Calculated properties

Within HISS, sulfur-site phosphorus in zinc-blende ZnS [F-43m] (net magnetization 1 μB (q = +2), 0 μB (q = +1)) (remark: one charge is never the lowest (negative U); this method missed its lab check) is found to have a transition level above valence band (+2/+1) of 0.30 eV and a transition level below conduction band (+2/+1) of 3.62 eV.
an added Ni atom in a-Si4O5N2 (averaged over the lowest-energy site in each cell) was studied in PBEsol on r²SCAN geometries (remark: not checked against measurements; a learned potential made the glass), where its transition level above valence band (+2/+1) equals 0.02 eV, its transition level above valence band (+1/0) equals 1.13 eV and its transition level above valence band (0/-1) equals 2.90 eV.
Within HSE06, the complex formed by tin on a lattice site and a carbon interstitial in diamond cubic Si (net magnetization 0 μB (q = 0), 1 μB (q = -1)) is found to have a transition level above valence band (0/-1) of 1.07 eV and a transition level below conduction band (0/-1) of 0.07 eV.
Aluminum-site iron in wurtzite AlN (net magnetization 4 μB (q = +1), 5 μB (q = 0)) was studied in HSE06, where its transition level above valence band (+1/0) equals 0.41 eV and its transition level below conduction band (+1/0) equals 5.18 eV.